With r2SCAN, we obtain for the cesium ruthenium oxide Cs2RuO4 (space group Pnma, #62) a bulk modulus of 23 GPa.